DFT results

InF3 (01-12), reaction In(Me2amd)3* → In vacancy + In(Me2amd)3(g) (Me2amd = N,N'-dimethylacetamidinate) at a top In atom (originally bonded to 6 F), 1.17 nm² cell | r2SCAN+rVV10 (remark: not checked against measurements; a state may be metastable; crowded by its periodic images) | desorption energy of the volatile etch product 3.83 eV
bare (111) facet of bixbyite-structured In2O3, reaction InCl3(THF)2* + 3 H* (on O) → In vacancy holding 3 H + InCl3(THF)2(g) at a top In atom (originally bonded to 5 O), 1.78 nm² cell | r2SCAN+rVV10 (remark: not checked against measurements; a state may be metastable) | desorption energy of the volatile etch product 2.64 eV
HfF4 (100), reaction Hf(TMEDA)* + 4 F* → Hf vacancy + HfF4(TMEDA)(g) (TMEDA = tetramethylethylenediamine) at a top Hf atom (originally bonded to 6 F), 1.52 nm² cell | HSE06-D3(BJ)//r2SCAN+rVV10 (remark: not checked against measurements) | desorption energy of the volatile etch product 2.96 eV
bare amorphous Al2O3 surface, reaction AlCl3(CO)* + 3 H* (on O) → Al vacancy holding 3 H + AlCl3(CO)(g) at a top Al atom (originally bonded to 3 O), 1.11 nm² cell | rev-vdW-DF2//r2SCAN+rVV10 (remark: not checked against measurements; a state may be metastable; one patch of a glass that a learned potential made) | desorption energy of the volatile etch product 2.36 eV
fluorinated monoclinic HfO2(-111) surface at a F coverage of 18.3 nm⁻², reaction Hf(CH3)* + 3 F* → Hf vacancy + HfF3(CH3)(g) at a top Hf atom (originally bonded to already come out onto the surface, 6.3 Å from its site, and has 6 F), in a rebuilt form of the surface, 1.31 nm² cell | rev-vdW-DF2//r2SCAN+rVV10 (remark: not checked against measurements; the surface has many rebuilt forms, and lower ones may exist; the surface is metastable, as it has a lower form) | desorption energy of the volatile etch product 2.12 eV
fluorinated β-Ga2O3 (010) surface with an F coverage of 11.6 nm⁻², reaction Ga(HCOO)3* → Ga vacancy + Ga(HCOO)3(g) at a top Ga atom (originally bonded to 3 F and 2 O), 1.37 nm² cell | ωB97M-V//r2SCAN+rVV10 (remark: not checked against measurements; a state may be metastable; the surface is metastable, as it has a lower form) | desorption energy of the volatile etch product 5.72 eV
SnF4 (001), reaction Sn(CH3)2* + 2 F* → Sn vacancy + SnF2(CH3)2(g) at a top Sn atom (originally bonded to 6 F), 1.65 nm² cell | ωB97M-V//r2SCAN+rVV10 (remark: not checked against measurements; a state may be metastable) | desorption energy of the volatile etch product 3.22 eV
LaCl3 (10-10), reaction La(PMe3)2* + 3 Cl* → La vacancy + LaCl3(PMe3)2(g) at a top La atom (originally bonded to 8 Cl), 1.96 nm² cell | HSE06-D3(BJ)//r2SCAN+rVV10 (remark: not checked against measurements; a state may be metastable) | desorption energy of the volatile etch product 4.19 eV
α-AlF3(01-12) at its fivefold site, reaction Al(CO)2* + 3 F* → Al vacancy + AlF3(CO)2(g) at a top Al atom (originally bonded to 5 F), 1.92 nm² cell | r2SCAN+rVV10 (remark: not checked against measurements; a state may be metastable) | desorption energy of the volatile etch product 3.85 eV
NiF2 (110), reaction NiCl2* → Ni vacancy + NiCl2(g) at a top Ni atom (originally bonded to 5 F), 1.20 nm² cell | RPBE//r2SCAN+rVV10 (remark: not checked against measurements; a state may be metastable) | desorption energy of the volatile etch product 1.28 eV
(100) face of β-ZrF4, reaction Zr(C2H5)3* + F* → Zr vacancy + ZrF(C2H5)3(g) at a top Zr atom (originally bonded to 6 F), 1.54 nm² cell | r2SCAN+rVV10 (remark: not checked against measurements) | desorption energy of the volatile etch product 2.46 eV
MgF2 (110), reaction Mg(hfac)* + F* → Mg vacancy + MgF(hfac)(g) at a top Mg atom (originally bonded to 5 F), 1.58 nm² cell | HSE06-D3(BJ)//r2SCAN+rVV10 (remark: not checked against measurements) | desorption energy of the volatile etch product 5.59 eV
NiCl2 (10-14), reaction Ni(CH3)* + Cl* → Ni vacancy + NiCl(CH3)(g) at a top Ni atom (originally bonded to 5 Cl), 1.44 nm² cell | rev-vdW-DF2//r2SCAN+rVV10 (remark: not checked against measurements; another spin state is close in energy; its electronic state is in doubt) | desorption energy of the volatile etch product 2.43 eV
bare anatase TiO2(101), reaction Ti(HCOO)4* + 4 H* (on O) → Ti vacancy holding 4 H + Ti(HCOO)4(g) at a top Ti atom (originally bonded to 5 O), 1.55 nm² cell | r2SCAN+rVV10 (remark: not checked against measurements; the last uptake includes an O atom's return to its site) | desorption energy of the volatile etch product 3.65 eV
fluorinated wurtzite ZnO(10-10), with 11.9 F per nm², reaction Zn(CH3CN)2* + 2 F* → Zn vacancy + ZnF2(CH3CN)2(g) at a top Zn atom (originally bonded to 4 F and 1 O), 1.34 nm² cell | r2SCAN+rVV10 (remark: not checked against measurements; the surface is metastable, as it has a lower form) | desorption energy of the volatile etch product 3.55 eV
CuCl2 (001), reaction CuBr* + Cl* → Cu vacancy + CuClBr(g) at a top Cu atom (originally bonded to 4 Cl), 1.67 nm² cell | r2SCAN+rVV10 (remark: not checked against measurements; a lower magnetic state may exist) | desorption energy of the volatile etch product 3.50 eV